First-principles data

Task: estimate the r²SCAN+rVV10 result for acetic acid adsorbed on a-Si3N4 surface bearing 4.3 NH2 groups and 4.3 NH groups per nm² (1.16 nm² cell) (remark: one patch of a glass that a learned potential made; the slab has a lower form).
Answer: shortest distance from the molecule's H to the surface's N 1.56 Å, shortest distance from the molecule's O to the surface's H 1.89 Å, elongation of the molecule's most stretched O-H bond on adsorption 8 % and net Bader charge of the adsorbed molecule -0.10 e